Simulation summary

formula  symmetry  system  method  remark  result
CF4 adsorbed on fluorinated bixbyite In2O3(111) with 3.4 bridging F per nm²  -  not dissociated, surface concentration 0.56E14 cm-2  ωB97M-V//r2SCAN+rVV10  not checked against measurements  E_ads (negative for stable adsorption) -0.39 eV
ScAl7N8  Cm  Re on Al's site, an ordered alloy, on the 2a site with 4 N neighbours at a mean 1.91 Å  DFT-r2SCAN  this charge state isn't settled  Bader charge of the Re atom in charge state +1 1.65 e; Bader charge of the Re atom in charge state 0 1.30 e; Bader charge of the Re atom in charge state -1 0.91 e; Bader charge of the Re atom in charge state -2 0.43 e; Bader charge of the Re atom in charge state -3 -0.11 e
amorphous SiO2 (OH/Si = 1/6, modeled as Si36O75H6)  -  one Cl2 molecule, at one cell's bottleneck, in a ring of 11 Si and 11 O atoms, centred 2.07 Å from the nearest atom of the undisturbed glass, closest contact Cl to O 2.68 Å  transition-state theory on r2SCAN+rVV10  not checked against measurements; the glass is a bond-switching model; counted from a lower form of the glass; a lower path may be missing; uncertain by an order of magnitude or more; a real film may be far more permeable  decadic logarithm of the gas permeability coefficient in mol·m⁻¹·s⁻¹·Pa⁻¹ for that cell at infinite dilution and 200 °C -37.9; decadic logarithm of the gas permeability coefficient in mol·m⁻¹·s⁻¹·Pa⁻¹ for that cell at infinite dilution and 400 °C -31.4
hydrogenated amorphous silicon, with 10% H (modelled as H12Si108)  -  reaction Si-H + HBr → Si-Br + H2 of one molecule with one Si-H bond, at one 1.5 Å bond picked as typical, with the attacked Si bonded to H at 1.50, Si at 2.33, Si at 2.35 and Si at 2.48 Å, and the leaving H to 1 Si  r2SCAN+rVV10  not checked against measurements; a learned potential made the glass; some cells of the glass have a lower form  energy of the pre-reaction complex relative to the gas-phase molecule and the bare glass 1.13 eV
amorphous SiO2 slab bearing 4.1 OH per square nanometer of surface  -  band of the Si-O stretch of O bonded to Hf and Si (the lower in wavenumber of 2 such; one mode per cell) at the reacting site after the step O-H* + O-Hf(C5H5)(NMe2)2* → (O)2Hf(C5H5)(NMe2)* + HNMe2 (earlier: HfCp(NMe2)3 binds at O-H and loses NMe2 as HNMe2), A_cell = 1.5 nm²  r2SCAN+rVV10  one small patch, and a learned potential made the glass; the product may have lower forms  fraction of the band's vibrational character from the assigned motion 59 %
gas-phase proton-transfer reaction Si(CH3)2(OH)2 + H2O → Si(CH3)(OH)3 + CH4  -  -  r2SCAN-D4//ωB97X-D3(BJ)  -  ΔH of reaction at 298 K -118.3 kJ mol⁻¹
gas-phase dissociative ionization e⁻ + As(NMe2)3 → As(NMe2)2 + NMe2⁺ (rearranged) + 2 e⁻  -  -  ωB97M-V//ωB97X-D3(BJ)  not checked against measurements  E_th (thermochemical, 0 K) 8.19 eV
F/wurtzite ZnO(10-10) (single adatom, bare surface)  -  -  r2SCAN+rVV10  may depend on the cell and k-mesh  nearest-neighbor Zn distance at the lowest-energy site 1.99 Å; z_ad − z_top(clean) at the lowest-energy site 1.36 Å; Bader charge at the preferred adsorption site -0.76 e; unsigned Hirshfeld spin moment of the adatom in its ground-state adsorption site 0.00 μ_B